Computed values

rev-vdW-DF2 run on Al(CH₃)I₂* on Al-terminated Al₃Ti(110) (remark: some starts fell apart, so it may be short-lived) finished: d_min(Al–Ti), adsorbate Al to surface Ti = 2.76 Å, shortest bond from adsorbate Al to surface Al = 2.95 Å, d_min(I–Al), adsorbate I to surface Al = 2.71 Å, Al–C bond length in the adsorbate = 1.99 Å, C–H bond length in the adsorbate = 1.10 Å, Al–I bond length in the adsorbate = 2.92 Å
rev-vdW-DF2 run on Al(N(CH3)3) adsorbed on Al-terminated γ-TiAl(110) finished: d_min(Al–Ti), adsorbate Al to surface Ti = 2.54 Å, shortest bond from adsorbate Al to surface Al = 2.60 Å, Al–N bond length in the adsorbate = 2.06 Å, C–N bond length in the adsorbate = 1.49 Å